Calculated properties

Task: estimate the r²SCAN result for a neutral O vacancy in β-Y2Si2O7 (C2/m) (site 2c at 0 0 0.5, O-rich).
Answer: formation energy 6.06 eV

Q: What does r²SCAN give for the neutral point defect Vac_Cu in LiCuVO4 (lithium copper vanadate) (Imma) (Cu-rich conditions)?
A: The formation energy is 2.72 eV.

Task: estimate the r²SCAN result for the neutral point defect V_Co in Heusler Co2MnSi (Co-rich conditions).
Answer: formation energy 1.55 eV

Q: What does r²SCAN give for the neutral point defect V_O in antiperovskite Ca3SnO (Pm-3m) (O-rich conditions)?
A: The formation energy is 7.06 eV.

Q: What does r²SCAN give for the neutral point defect V_O in BaCO3 (barium carbonate) (Pmmn) (2b site (0.25, 0.75, 0.22), under O-rich conditions)?
A: The formation energy is 4.90 eV.

Q: What does r²SCAN give for the neutral point defect V_O in SrTiO3 (STO) (Imma) (Wyckoff position 8g (0.25, 0.51, 0.25), O-rich limit)?
A: The formation energy is 5.06 eV.

Q: What does r2SCAN+rVV10 give for the neutral point defect V_S in Bi3 La1 S6 (P21/m) (2e (0.58, 0.25, 0.41), S-rich environment)?
A: The formation energy is 1.95 eV.

Q: What does r²SCAN give for the neutral point defect V_Sr in Ba2 Cu3 F14 Sr1 (C2/c) (Sr-rich conditions)?
A: The formation energy is 11.77 eV.